Simulation summary

[optB88-vdW] orthorhombic Na2PdSe2 in Cmc2_1, Cl replacing Se (site 2 of 2), 12.5% Cl-doped: theoretical gap between filled and empty levels = 0.000 eV
[GW (G0W0@r2SCAN)] matlockite-type CaFCl, O replacing Cl, doped at 1 in 8, biaxially strained by +1.2% in the (001) plane: theoretical gap between filled and empty levels = 5.226 eV
[DFT-PBEsol] In4PAsSb2 in P-4m2, neutral As-on-P antisite, 32-atom cell: theoretical gap between filled and empty levels = 0.000 eV
[DFT-HSE06] Cd7SnS2Se6 in P1: theoretical gap between filled and empty levels = 0.000 eV
[DFT (LDA)] CsKCdSn in Amm2, neutral K-on-Cs antisite, 32-atom cell: theoretical gap between filled and empty levels = 0.072 eV
[DFT-HSE06] rhombohedral ordered CdS0.75Se0.25 in R3m, Ga replacing Cd (site 1 of 8), 1 of 24 replaced: theoretical gap between filled and empty levels = 0.000 eV
[TASK] monoclinic KLiMgO2 in C2/m, neutral O vacancy (5-fold site), cell size N_atoms = 30: theoretical gap between filled and empty levels = 3.253 eV
[DFT-r2SCAN] orthorhombic ordered HgS0.125Te0.875 in Fmm2, Al replacing Hg (site 2 of 4), 1 of 16 replaced: theoretical gap between filled and empty levels = 0.000 eV
[optB86b-vdW] triclinic ordered Sn0.4Ge0.2Si0.4 in P1, neutral Si vacancy (site 3 of 4), cell size N_atoms = 30: theoretical gap between filled and empty levels = 0.000 eV
[DFT-HSE06] 24R-silicon carbide, Li replacing Si (site 4 of 8), 12.5% Li-doped (remark: doubtful: the moment doesn't fit the electron count, so bands are partly filled on this k-mesh): theoretical gap between filled and empty levels = 0.000 eV, net spin moment of the cell = 0.722 μB, largest spin moment on one atom = 0.350 μB
[DFT-PBEsol] monoclinic Hg3Zn3SeTe5 in Pm, Ga replacing Hg (site 3 of 3), 1 of 6 replaced: theoretical gap between filled and empty levels = 0.000 eV
[rVV10] monoclinic Bi2Sb2SeTe5 in C2/m, Mn replacing Bi, 1 of 6 replaced: theoretical gap between filled and empty levels = 0.000 eV
[DFT-HSE06] D019 trititanium aluminide, Ge replacing Ti, 1 of 18 replaced: theoretical gap between filled and empty levels = 0.159 eV
[DFT-HSE06] HP3-silicon disulfide, Ru replacing Si, 1 of 8 replaced: theoretical gap between filled and empty levels = 1.489 eV
[DFT-HSE06] tetragonal GaAlPSb in P-4m2, neutral P on the Ga site, cell size N_atoms = 32: theoretical gap between filled and empty levels = 0.000 eV
[DFT-PBEsol] monoclinic KCr5Se8 in C2/m, neutral Cr vacancy (site 3 of 3), cell size N_atoms = 28 (remark: doubtful: it relaxed to a cell whose proportions differ from the given one's by over 8%): theoretical gap between filled and empty levels = 0.000 eV
[DFT-HSE06] trigonal In2Ga6As5Sb3 in P3m1, Se replacing Sb (next to 1 Ga and 3 In), 1 of 9 replaced: theoretical gap between filled and empty levels = 0.000 eV
[DSH] tetragonal FrNa2SbS4 in I-42m, neutral Sb vacancy, cell size N_atoms = 32: theoretical gap between filled and empty levels = 1.233 eV, net spin moment of the cell = 1 μB, largest spin moment on one atom = 0.150 μB
[HSE06+D3(BJ)] Sn2SSe3 in P3m1, In substituting for Sn (site 1 of 4), 1 in 12: theoretical gap between filled and empty levels = 0.000 eV
[DFT-HSE06] triclinic Cu3Nb2O8 in P-1, Ti replacing Nb, 1 of 4 replaced (remark: not the ground state): theoretical gap between filled and empty levels = 1.516 eV, net spin moment of the cell = 5 μB, largest spin moment on one atom = 0.745 μB
[r2SCAN+rVV10] stannite copper zinc germanium sulfide, Ni replacing Zn, 1 of 4 replaced (remark: doubtful: the moment doesn't fit the electron count, so bands are partly filled on this k-mesh): theoretical gap between filled and empty levels = 0.000 eV
[WC] tetragonal Zn3Ga2Sn3N8 in P-4, C replacing N (next to 1 Ga, 2 Sn and 1 Zn), 6.25% C-doped: theoretical gap between filled and empty levels = 0.000 eV
[DFT-r2SCAN] Mg2Zn2S3Te in P3m1, neutral Mg vacancy (next to 1 S and 3 Te), 32-atom cell: theoretical gap between filled and empty levels = 0.000 eV
[DFT-HSE06] enargite (Cu3AsS4), Ni replacing As, 1 of 4 replaced: theoretical gap between filled and empty levels = 0.000 eV
[DFT-HSE06] Cs2RbFeF6 in Fm-3m: theoretical gap between filled and empty levels = 5.243 eV, largest spin moment on one atom = 4.268 μB
[r2SCAN+rVV10] hexagonal gallium telluride in P6_3/mmc, Mn replacing Ga, 1 of 16 replaced: theoretical gap between filled and empty levels = 0.000 eV
[DFT-r2SCAN] triclinic PbCdSn2Te4 in P-1 (remark: doubtful: the cell's symmetry or starting geometry may have kept it from a lower structure): theoretical gap between filled and empty levels = 0.146 eV
[vdW-DF3-opt1] monoclinic In5GaSb6 in P2: theoretical gap between filled and empty levels = 0.000 eV
[DFT-r2SCAN] monoclinic Sr2H3B5O11 in C2, neutral H vacancy (2-fold site), cell size N_atoms = 42: theoretical gap between filled and empty levels = 2.118 eV
[DFT-PBEsol] cinnabar-type mercury telluride, Ge replacing Te, 8.33% Ge-doped: theoretical gap between filled and empty levels = 0.000 eV
[HSE06+D3(BJ)] trigonal HfZr2S4Se2 in P-3m1, Br replacing Se, 1 of 8 replaced: theoretical gap between filled and empty levels = 0.000 eV
[optB86b-vdW] Sb2SSeTe, Pb substituting for Sb (site 4 of 6) in a sheet, 1 in 18: theoretical gap between filled and empty levels = 0.000 eV